Simulation summary

When the band of the Si-O stretch of OH bonded to Si (mixed with the motion of the slab's own bonds; 4 modes per cell) at the reacting site after the step In-O-H* + HfCl4 → In-O-HfCl3* + HCl (earlier: InMe3 binds at O-H and loses Me as CH4, then H2O replaces the grafted group's Me with OH, releasing CH4 (twice)) on (101)-oriented alpha-cristobalite SiO2 with 4.9 Q3 Si-OH surface sites per nm² (1.6 nm² cell) is calculated with DFT-PBEsol (remark: another conformer than in r2SCAN+rVV10; the product may have lower forms), the average interatomic distance in the bonds that stretch is 1.630 angstrom.